DFT results

* α-cristobalite SiO2(101) with 4.9 single silanols per nm², after adsorbing 2.5 HCl per nm², 1.63 nm² cell: r²SCAN+rVV10 Bader charge state (average net charge) of newly added H attached to 1 O 0.64 e, average H-O distance for added H with 1 bonded O neighbors 1.022 Å
* initially bare α-Al2O3(0001) slab carrying 5.1 adsorbed HCl per nm², cell area 1.37 nm²: r²SCAN+rVV10 Bader charge state (average net charge) of newly added H attached to 1 O 0.63 e, average H-O distance for added H with 1 bonded O neighbors 0.974 Å
* fluorine-terminated MgO(111) slab with 13.1 bridging F per nm², modified by substituting 2 F for each of 3.3 O atoms per nm², cell area 0.92 nm²: r²SCAN+rVV10 (remark: a rebuilt layer, which a real surface needn't reach) avg. Bader charge of added F (bonded to 4 Mg, ≥1 of them > 0.6 Å above it) -0.93 e, average d(F–Mg) (added F bound to 4 Mg, one or more of which sit over 0.6 Å above it) 2.075 Å
* initially bare Al(110), after adsorbing 17.8 H per nm², 0.90 nm² cell: r²SCAN+rVV10 (remark: a rebuilt layer, which a real surface needn't reach) Bader charge state (average net charge) of newly added H attached to 2 Al -0.83 e, average H-Al distance for added H with 2 bonded Al neighbors 1.770 Å
* bare 2×1-reconstructed diamond(100), dimers symmetric, following oxygen adsorption to 7.9 × 10¹⁴ cm⁻², cell area 1.01 nm²: r²SCAN+rVV10 (remark: a rebuilt layer, which a real surface needn't reach; r2SCAN+rVV10's magnetism here may be an artefact) Bader charge state (average net charge) of newly added O attached to 2 C -0.89 e, average O-C distance for added O with 2 bonded C neighbors 1.503 Å
* Br-covered Cu(100) at a coverage of 15.8 Br atoms/nm², starting from the clean surface, cell area 1.01 nm²: r²SCAN+rVV10 (remark: a rebuilt layer, which a real surface needn't reach) Bader charge state (average net charge) of newly added Br attached to 3 Cu -0.48 e, average Br-Cu distance for added Br with 3 bonded Cu neighbors 2.441 Å
* (0001)-oriented GaN with NH2 (θ = 0.75) and NH3 (θ = 0.25) on separate top Ga atoms, after F-for-NH2 substitution at an areal density of 1.0 × 10¹⁴ cm⁻², cell area 1.05 nm²: r²SCAN+rVV10 (remark: the polar slab has an unscreened field) Bader charge state (average net charge) of newly added F attached to 1 Ga -0.80 e, average F-Ga distance for added F with 1 bonded Ga neighbors 1.851 Å
* surface-hydroxylated bixbyite Y2O3(111) (3.1 × 10¹⁴ bridging OH/cm²) after HF uptake of 2.1 × 10¹⁴ cm⁻², cell area 1.94 nm²: r²SCAN+rVV10 avg. Bader charge of added F (bonded to 4 Y, ≥1 of them > 0.6 Å above it) -0.84 e, average d(F–Y) (added F bound to 4 Y, one or more of which sit over 0.6 Å above it) 2.362 Å
* reconstructed clean β-Si3N4(0001) surface after replacement of 4.0 N atoms per nm² with 3 Cl each, cell area 1.50 nm²: r²SCAN+rVV10 (remark: a rebuilt layer, which a real surface needn't reach) Bader charge state (average net charge) of newly added Cl attached to 1 Si -0.77 e, average Cl-Si distance for added Cl with 1 bonded Si neighbors 2.030 Å
* monolayer MoS2 with 11.5 F per nm² adsorbed, cell area 1.40 nm²: r²SCAN+rVV10 (remark: a rebuilt layer, which a real surface needn't reach; its electronic state is in doubt) avg. Bader charge of added F (bonded to 1 Mo, ≥1 of them > 0.6 Å above it) -0.60 e, average d(F–Mo) (added F bound to 1 Mo, one or more of which sit over 0.6 Å above it) 1.850 Å
* Si(100)-(2×1) surface with every dimer terminated by one H per atom, loaded with 5.1 HCl/nm², cell area 1.18 nm²: r²SCAN+rVV10 (remark: a rebuilt layer, which a real surface needn't reach) Bader charge state (average net charge) of newly added Cl attached to 1 Si -0.76 e, average Cl-Si distance for added Cl with 1 bonded Si neighbors 2.049 Å
* rearranged configuration of clean monoclinic HfO2(001) after HBr adsorption at 2.8 molecules/nm², cell area 1.05 nm²: r²SCAN+rVV10 Bader charge state (average net charge) of newly added Br attached to 2 Hf -0.65 e, average Br-Hf distance for added Br with 2 bonded Hf neighbors 2.785 Å
* 4H-SiC(0001), with one H on each top Si atom, after adsorbing 2.0 H per nm², cell area 0.98 nm²: r²SCAN+rVV10 (remark: a rebuilt layer, which a real surface needn't reach; on the hexagonally stacked one of this polytype's two terraces) Bader charge state (average net charge) of newly added H attached to 1 Si -0.73 e, average H-Si distance for added H with 1 bonded Si neighbors 1.446 Å
* initially bare AlN(10-10) after substitution of 4.3 N per nm², each by 3 Cl, cell area 0.93 nm²: r²SCAN+rVV10 (remark: a rebuilt layer, which a real surface needn't reach) Bader charge state (average net charge) of newly added Cl attached to 2 Al -0.87 e, average Cl-Al distance for added Cl with 2 bonded Al neighbors 2.254 Å
* N-covered Ru(0001) at a coverage of 5.3 N atoms/nm², starting from the clean surface, cell area 0.76 nm²: r²SCAN+rVV10 mean Bader charge (added N bonded to 3 Ru, in an hcp hollow) -0.88 e, mean N-Ru bond length (added N bonded to 3 Ru, in an hcp hollow) 1.904 Å
* pristine bixbyite-type In2O3(111) after adsorption of 13.5 H/nm², cell area 1.78 nm²: r²SCAN+rVV10 (remark: a rebuilt layer, which a real surface needn't reach; electrons probably enter the slab's conduction band, so it's sensitive to the cell and method) Bader charge state (average net charge) of newly added H attached to 1 O 0.58 e, average H-O distance for added H with 1 bonded O neighbors 0.970 Å